A neutral missing Co atom (site 2 of 5) in Co$_5$NiAg$_2$ (Cm, #8) (24-atom cell) was studied in DFT-PBEsol, where its density of states within about 0.4 eV of the Fermi energy equals 1.086 states/eV per atom, its spin polarisation near the Fermi level equals -68.84 %, its total spin moment per cell equals 25.25 μ_B and its largest single-site spin moment (m$_{max}$) equals 1.762 μ_B.
Within DFT-PBEsol, the (10$\bar{1}$1) surface of Pd$_7$Ag$_6$ (R$\bar{3}$m, #166) (13.3 Å film) is found to have a density of states within about 0.2 eV of the Fermi energy of 0.675 states/eV per atom.
A neutral missing Pt atom (next to 1 S and 5 Se) in TaPt$_2$S$_2$Se$_4$ (Cm, #8) (27-atom cell) was studied in HSE06+D3(BJ), where its density of states within about 0.4 eV of the Fermi energy equals 0.191 states/eV per atom.
The neutral Sr self-interstitial in Sr$_2$Mg$_5$In$_3$ (P$\bar{4}$m2, #115) (30-atom cell, from the pure elements) was studied in DFT-PBEsol (remark: doubtful), where its formation energy equals -0.1 eV.
Within BEEF-vdW, the (10$\bar{1}$0) surface of YbPdPb (P$\bar{6}$2m, #189) (13.5 Å film) (remark: doubtful: it includes the strain energy of another functional's geometry) is found to have a surface energy per unit area of 0.8 J/m^2.
Within DFT-r2SCAN, K$_2$SrZn$_2$S$_4$ (C2/m, #12) is found to have a hole effective mass (harmonic mean over directions) of 0.967 m_0.
Within DFT (LDA), Pb2HgO2Cl2 (C2/m) (remark: doubtful: it includes the strain energy of another functional's geometry) is found to have a ΔH$_f$ of -1.2 eV atom⁻¹.
A Bi dopant on a vanadium site in paramontroseite vanadium dioxide (Pnma, #62) (1 in 8) was studied in r2SCAN+rVV10, where its density of states within about 0.4 eV of the Fermi energy equals 0.336 states/eV per atom, its spin polarisation near the Fermi level equals 96.18 %, its total spin moment per cell equals 6 μ_B and its largest single-site spin moment (m$_{max}$) equals 0.977 μ_B.
A C dopant on a N site in inverse perovskite La$_3$InN (12.5% C) was studied in DFT-r2SCAN, where its density of states within about 0.4 eV of the Fermi energy equals 0.493 states/eV per atom.
Within rev-vdW-DF2, omega-titanium is found to have a density of states within about 0.4 eV of the Fermi energy of 1.187 states/eV per atom.
Within DFT-r2SCAN, a neutral H interstitial in MnB2TiO6 (R-3) (40-atom cell) is found to have a total spin moment per cell of 21 μ_B and a largest single-site spin moment (m$_{max}$) of 4.396 μ_B.
Within PET-OMat-S (machine-learned potential), a P dopant on a Mg site in cubic magnesium peroxide (1 in 8) is found to have a substitution energy of 4.8 eV.
Within rVV10, a sheet of TiP2O6F2 (P-3) (2 layers) is found to have a cleavage energy E$_{cl}$ of 0.3 J/m^2.
Within DFT-PBEsol, a Si dopant on an Al site in Zr$_2$V$_3$Al (R$\bar{3}$m, #166) (1 in 4) is found to have a substitution energy of -1.3 eV.
Within DFT-r2SCAN, Mg$_3$HgS$_4$ (Cmmm, #65) is found to have a unit-cell parameter a of 7.489 Å, a b-axis length of 10.63 Å and a length of lattice vector c of 3.751 Å.
The (1 0 0) surface of HfTi$_2$Si$_2$ (P4/mbm, #127) (3.4 Å film) was studied in DFT-HSE06 (remark: doubtful: it includes the strain energy of another functional's geometry), where its surface energy per unit area equals 2.6 J/m^2.